First-principles data

compound; space group; theory; remark; result
Ti6AlGaC; #216; SevenNet-l3i5 (machine-learned potential); -; "polycrystalline shear modulus in the Voigt-Reuss-Hill approximation 29.57 GPa; VRH-averaged elastic modulus E 81.92 GPa; largest normal-mode wavenumber at the simulation cell's Brillouin-zone center 534.0 cm^-1; Ti6Ga2C–Ti6Al2C mixing energy (Fm-3m endmembers as reference) 1.130 meV/atom; Poisson's ratio from the Hill-averaged bulk and shear moduli 0.385; polycrystalline longitudinal elastic wave velocity v_l 5.810 km/s"
YScCu2O4; #164; MACE-MPA-0+D3(BJ) (machine-learned potential); -; "polycrystalline shear modulus in the Voigt-Reuss-Hill approximation 32.40 GPa; VRH-averaged elastic modulus E 89.47 GPa; c11 176.3 GPa; c12 68.69 GPa; c13 93.69 GPa; c33 311.3 GPa"
Zr2Ni3Sn2; #160; PET-OMat-S (machine-learned potential); -; "polycrystalline shear modulus in the Voigt-Reuss-Hill approximation 54.45 GPa; VRH-averaged elastic modulus E 143.4 GPa; c11 207.1 GPa; c12 101.1 GPa; c13 88.08 GPa; c33 204.6 GPa"
ordered Mg0.4Cd0.5Hg0.1Te; #21; PET-MAD-S 1.6 (machine-learned potential); -; "polycrystalline shear modulus in the Voigt-Reuss-Hill approximation 10.89 GPa; VRH-averaged elastic modulus E 29.75 GPa; largest normal-mode wavenumber at the simulation cell's Brillouin-zone center 279.6 cm^-1; Mg2Cd3Te5–Mg2Hg3Te5 mixing energy (I-4m2 endmembers as reference) 0.526 meV/atom; Poisson's ratio from the Hill-averaged bulk and shear moduli 0.366; polycrystalline longitudinal elastic wave velocity v_l 3.169 km/s"
Ni4Fe4CoPd5; #6; SevenNet-l3i5 (machine-learned potential); -; "polycrystalline shear modulus in the Voigt-Reuss-Hill approximation 55.45 GPa; VRH-averaged elastic modulus E 147.7 GPa; largest normal-mode wavenumber at the simulation cell's Brillouin-zone center 343.5 cm^-1; Ni2Fe2Co3–Ni2Fe2Pd3 mixing energy (R3m endmembers as reference) 1.012 meV/atom; Poisson's ratio from the Hill-averaged bulk and shear moduli 0.331; polycrystalline longitudinal elastic wave velocity v_l 4.760 km/s"
ZrAuAl; #216; DFT-r2SCAN; -; "polycrystalline shear modulus in the Voigt-Reuss-Hill approximation 60.11 GPa; VRH-averaged elastic modulus E 155.8 GPa; c11 193.6 GPa; c12 94.42 GPa; c44 68.34 GPa; Poisson's ratio from the Hill-averaged bulk and shear moduli 0.296"
Ge2Bi2S5; #164; rVV10; -; "polycrystalline shear modulus in the Voigt-Reuss-Hill approximation 27.24 GPa; VRH-averaged elastic modulus E 67.66 GPa; c11 99.50 GPa; c12 26.94 GPa; c13 25.55 GPa"
K2MgGeSe4; #121; DFT-PBEsol; -; "polycrystalline shear modulus in the Voigt-Reuss-Hill approximation 13.71 GPa; VRH-averaged elastic modulus E 34.67 GPa; c11 43.28 GPa; c12 12.52 GPa; c13 10.26 GPa"
Mg3Zn3S4Se2; #156; DFT-PBEsol; -; "polycrystalline shear modulus in the Voigt-Reuss-Hill approximation 20.95 GPa; VRH-averaged elastic modulus E 56.47 GPa; c11 93.07 GPa; c12 48.24 GPa"
ordered Cd0.6Zn0.4Se0.4Te0.6; #160; MACE-MPA-0 (machine-learned potential); -; "polycrystalline shear modulus in the Voigt-Reuss-Hill approximation 15.51 GPa; VRH-averaged elastic modulus E 41.28 GPa; c11 65.37 GPa; c12 29.70 GPa; c13 25.39 GPa; c33 74.31 GPa"
Ba2Cu2CoO2SeS; Cmmm; PET-OMat-S (machine-learned potential); doubtful: it relaxed to a cell whose proportions differ from the given one's by over 8%; "polycrystalline shear modulus in the Voigt-Reuss-Hill approximation 36.34 GPa; VRH-averaged elastic modulus E 93.31 GPa; largest normal-mode wavenumber at the simulation cell's Brillouin-zone center 538.1 cm^-1; Ba2Cu2CoO2S2–Ba2Cu2CoO2Se2 mixing energy (I4/mmm endmembers as reference) -0.920 meV/atom; Poisson's ratio from the Hill-averaged bulk and shear moduli 0.284; polycrystalline longitudinal elastic wave velocity v_l 4.452 km/s"
Mn3Ge; Pm-3n; DFT-r2SCAN; doubtful; "polycrystalline shear modulus in the Voigt-Reuss-Hill approximation 49.93 GPa; VRH-averaged elastic modulus E 125.7 GPa; c11 198.2 GPa; c12 31.22 GPa; c44 34.93 GPa; Poisson's ratio from the Hill-averaged bulk and shear moduli 0.259"